DyIrAl2 in Cmcm by MACE-MPA-0 (machine-learned potential) (remark: not the ground state) -> lowest optical phonon at the zone centre (negative if imaginary) 72.35 cm⁻¹
monoclinic InGaAlSe3 in Cm, monoclinic by PET-OMat-S+D3(BJ) (machine-learned potential) -> lowest optical phonon at the zone centre (negative if imaginary) 41.87 cm⁻¹
orthorhombic CO2 in Pbcn, orthorhombic, -2.25% biaxial (100) strain at constant perpendicular cell length by rVV10 -> lowest optical phonon at the zone centre (negative if imaginary) -26.85 cm⁻¹
rhombohedral ordered GeS0.5Te0.5 in R3m, rhombohedral by optB88-vdW -> lowest optical phonon at the zone centre (negative if imaginary) 60.32 cm⁻¹
tetragonal Sr3Lu2O5Te in P4/mmm, tetragonal by SevenNet-l3i5 (machine-learned potential) -> lowest optical phonon at the zone centre (negative if imaginary) -82.07 cm⁻¹
tetragonal CaPbTe2 in P4/mmm, tetragonal by PET-MAD-S 1.6 (machine-learned potential) -> lowest optical phonon at the zone centre (negative if imaginary) 33.82 cm⁻¹
rhombohedral ordered Rb0.5NaLi1.5P in R-3m, rhombohedral by PET-OMAD-S (machine-learned potential) -> lowest optical phonon at the zone centre (negative if imaginary) -83.70 cm⁻¹
rhombohedral Ag2Cu5 in R-3m, rhombohedral by GGA-PBEsol -> lowest optical phonon at the zone centre (negative if imaginary) 41.05 cm⁻¹
triclinic C9H6FeO8 in P-1, triclinic, at p = 0.5 GPa by PET-MAD-S 1.6+D3(BJ) (machine-learned potential) -> lowest optical phonon at the zone centre (negative if imaginary) 43.19 cm⁻¹
tetragonal EuSi2 in I4_1/amd, tetragonal by r2SCAN meta-GGA -> lowest optical phonon at the zone centre (negative if imaginary) 100.1 cm⁻¹
rhombohedral Pb3Zn2S4Se in R3m, rhombohedral by PET-OMat-S (machine-learned potential) (remark: doubtful: it relaxed to a cell whose proportions differ from the given one's by over 8%) -> lowest optical phonon at the zone centre (negative if imaginary) -44.17 cm⁻¹
rhombohedral PdAu2In4 in R-3m, rhombohedral by SevenNet-l3i5 (machine-learned potential) -> lowest optical phonon at the zone centre (negative if imaginary) 37.22 cm⁻¹
tetragonal Co4NiAl5 in P4/mmm, tetragonal by EAM (force field) -> lowest optical phonon at the zone centre (negative if imaginary) 78.59 cm⁻¹
monoclinic TaWO5 in C2/c, monoclinic by SevenNet-0 (machine-learned potential) -> lowest optical phonon at the zone centre (negative if imaginary) -249.9 cm⁻¹
orthorhombic B4NP2As in Pmm2, orthorhombic by GFN1-xTB (tight binding) -> lowest optical phonon at the zone centre (negative if imaginary) 148.4 cm⁻¹
rhombohedral Y2CoMoO6 in R-3, rhombohedral by PET-OMat-S (machine-learned potential) (remark: not the ground state; doubtful: it relaxed to a cell whose proportions differ from the given one's by over 8%) -> lowest optical phonon at the zone centre (negative if imaginary) -176.4 cm⁻¹